DFT results

formula & case & theory & change in the cell's outward dipole (with the products adsorbed, from the surface before the step) [e Å] \\
\hline
Si(110), with one H on each top Si atom & etch step F2(g) → F (on a further H) + F (on the site's own Si), with the surface's Si-Si (the named bond) and Si-H parted, which frees HF (the first reaction of F2 near the Si-Si back bond of (*Si)(*SiH)2SiF), 1.25 nm² cell & r²SCAN+rVV10 & -0.14 \\